PBEsol run on Pd6SnTe2 (10-10) [P-62m], 12.9-Å-thick slab finished: avg. NN distance rNN = 2.655 Å, slab thickness between the outermost nuclei = 10.88 Å, shortest interatomic distance = 2.584 Å
BLYP run on chalcopyrite magnesium germanium phosphide, phosphorus-site tellurium (TeP), 1/16 substitution (remark: doubtful: it includes the strain energy of another functional's geometry) finished: substitution energy E_sub = 1.1 eV
mBEEF run on GeC [P2/m], neutral Ge vacancy (site 1 of 2), 32-atom cell finished: calculated maximum gap around the Fermi energy = 0.268 eV, calculated energy separation between the highest filled and lowest empty states = 0.268 eV
r2SCAN run on FeRhCo2 [I-4m2] finished: a = 3.658 Å, lattice constant c = 7.257 Å, crystal density = 9.460 g/cm^3, avg. NN distance rNN = 2.576 Å, shortest interatomic distance = 2.576 Å
TM run on SrCa2Zn2 [I4/mmm], (100) surface, 7.4 Å film finished: vacuum work function = 2.7 eV
PBEsol run on Ca3RhGa3Ge2 [P-62m] finished: formation energy per atom = -0.6 eV per atom
r2SCAN run on AgCuSbS4 [Imma], neutral antimony-on-copper antisite (SbCu), 28 atoms per supercell finished: DOS within ~0.4 eV of EF = 0.438 states/eV per atom
r2SCAN run on TlCuHfS3 (110) [Cmcm], 10.6-Å-thick slab finished: surface energy per unit area = 0.6 J m-2
r2SCAN run on Ni2AgIn2, (11-20)-oriented film, with a thickness of about 9 Å finished: DOS within ~0.2 eV of EF = 0.594 states/eV per atom
r2SCAN run on Hf3Ni2Zn9 (010) [Immm], 9.1-Å-thick slab finished: DOS within ~0.2 eV of EF = 0.594 states/eV per atom
LDA run on Sn5Ge5Si2 [Pm], germanium-site antimony (SbGe) (next to 2 Ge and 2 Sn), 1/10 substitution (remark: doubtful: it includes the strain energy of another functional's geometry) finished: substitution energy E_sub = 0.4 eV
PBEsol run on SrPb2Te2Se [Immm] (remark: doubtful) finished: εs = 55
r2SCAN+rVV10+SOC run on PbF3 [Fm-3m] finished: mean atomic volume = 22 Å³ per atom
MEAM (force field) run on CoCu7 [P21/m] (remark: without LO-TO splitting) finished: highest Γ-point phonon frequency = 237 cm⁻¹
PBEsol run on Mg3Y3Au2Cu [P-62m] finished: formation energy per atom = -0.5 eV per atom
r2SCAN+D4 run on Sr2CuO2Cl [R-3m], S substituting for Cl, 1 in 4 finished: total spin moment ms of the cell = 1 μB, highest spin magnetic moment among all atomic sites = 0.189 μB
TM run on TaS2 (tantalum disulfide) [R-3m], tantalum-site manganese (MnTa), 1/8 substitution (remark: doubtful: it includes the strain energy of another functional's geometry) finished: substitution energy E_sub = 1.7 eV
r2SCAN+rVV10 run on IOF3 [P212121], Sn substituting for I, 12.5% Sn finished: total spin moment ms of the cell = 1 μB, highest spin magnetic moment among all atomic sites = 0.208 μB
HSE06 run on MoIr2 [Cmcm], (001) surface, 10.9 Å film finished: DOS within ~0.2 eV of EF = 0.694 states/eV per atom
HSE06 run on Cu2FeAlO4 [P-3m1], (10-10) surface, 12.2 Å film finished: calculated band gap = 1.3 eV
r2SCAN run on ordered SnGe0.5Si1.5N4 [R3m], tin-site zirconium (ZrSn) (6-fold site), 1/4 substitution finished: a = 5.811 Å, lattice constant c = 14.65 Å, doped-site bond distance d_avg, averaged over the 6 nearest neighbours = 2.131 Å, change in average atomic volume = 0.725 %
r2SCAN+D3(BJ)-ATM run on Rb2VCl3F (100) [Immm], 6.3-Å-thick slab (remark: not the ground state) finished: ionization potential (IP) = 2.7 eV
r2SCAN run on CdO [Fm-3m], (001) surface, 16.5 Å film finished: conduction band minimum below the vacuum level = 4.8 eV
PET-OMat-S (machine-learned potential) run on ordered Ba1.5Sr0.5VO4 [Amm2] finished: bulk modulus = 93 GPa
HSE06 run on CsI2Br (cesium bromodiiodide) [Pnma] finished: calculated maximum gap around the Fermi energy = 2.910 eV, calculated energy separation between the highest filled and lowest empty states = 2.910 eV
PET-MAD-S 1.6+D3(BJ) (machine-learned potential) run on stannite Cu2HgGeS4 [I-42m], Br substituting for S, 1 in 16 finished: substitution energy E_sub = 0.6 eV
HSE06 run on LaNiIn (10-10) [P-62m], 12.8-Å-thick slab (remark: doubtful: it includes the strain energy of another functional's geometry) finished: surface energy per unit area = 1.1 J m-2
SevenNet-0 (machine-learned potential) run on ZnOsF6 [P3] finished: formation energy per atom = -1.8 eV per atom
LDA run on IrGe2 [Fm-3m], neutral germanium-site vacancy (VGe), Ge-rich limit, 24-atom supercell (remark: doubtful: it includes the strain energy of another functional's geometry) finished: energy of formation = 1.9 eV
PET-MAD-S 1.6 (machine-learned potential) run on Sc2Cu2Sn (101) [P4/mbm], 4.7-Å-thick slab finished: surface energy per unit area = 1.5 J m-2
PBEsol+SOC run on RbFeMo2O8 (rubidium iron molybdate) [P-3], (10-10)-oriented surface, 4.9-Å-thick slab (remark: not the ground state) finished: total magnetic moment per atom = 0.2 μB/atom
r2SCAN run on ScRhTe [F-43m] finished: calculated maximum gap around the Fermi energy = 0.837 eV, calculated energy separation between the highest filled and lowest empty states = 0.837 eV